Computed values

According to SevenNet-l3i5 (machine-learned potential), In3PAs2 (Imm2) has a formation energy of -0.2 eV atom⁻¹.
At the PET-OMAD-S (machine-learned potential) level, ScTaIn2As2 (No. 22) shows a lowest zone-center optical phonon frequency (negative if imaginary) of 54.52 cm^-1.
According to optB88-vdW, HfMoS4 (C2/m) (remark: doubtful: it includes the strain energy of another functional's geometry) has a formation energy of -1.2 eV atom⁻¹.
At the PBEsol level, ferberite (FeWO4) (uniaxial [001] strain of +2%, laterally clamped) shows a net magnetization of 0.7 Bohr magnetons per atom.
In experiments on ThSi2 (phase not stated), the formation enthalpy is -170.8 kJ/mol, or -0.5901 eV/atom (298 K). At the r2SCAN+SOC level, ThSi2 (No. 139) shows a formation energy of -0.2 eV atom⁻¹.
At the PET-OMat-S (machine-learned potential) level, TaSi2C2Sn (No. 156) shows a volume of 14 Å³ per atom.
At the PBEsol level, BiScO3 (R3c) (-1% biaxial strain in the (0001) plane) (remark: doubtful) shows a min. Bi–1NN distance of 2.328 Å.
At the LDA level, ordered FeSe0.5S0.5 (No. 26) shows a formation energy of -0.4 eV atom⁻¹.
According to EAM (force field), Fe7Co4Ni3 (No. 99) (sheared by +1.5% between the [110] and [001] axes) has a strain energy of 0.951 meV atom⁻¹ and a shearing stress (τ) of 1.771 GPa.
At the PBEsol level, ordered W0.5Mo0.5CoAl2 (No. 25) (remark: not the ground state) shows a calculated electronic band gap of 0.0 eV.
According to HSEsol, ScGe2SbTe5 (No. 156) (under biaxial strain of -1.5% in the (0001) plane) has a calculated electronic band gap of 0.7 eV.
At the PBEsol level, CoZnO2 (P-6m2) (remark: doubtful) shows a largest atomic spin magnetic moment of 2.560 Bohr magnetons.